First-principles data

## RuFe3C4 [R3], -2.25% biaxial strain in the (11-20) plane
DFT (LDA) results
lattice constant c: 6.820 Å
density: 7.949 g/cm³
mean distance to the nearest neighbour: 1.869 Å
shortest distance from Ru to its first shell of neighbours: 1.942 Å
longest distance from Ru to its first shell of neighbours: 2.026 Å
strain normal to the (11-20) plane: 0.826 %

## Mn3GaN [Pm-3m], +1.5% biaxial strain in the (001) plane
DFT (LDA) results
magnetic moment: 0.59 μB per atom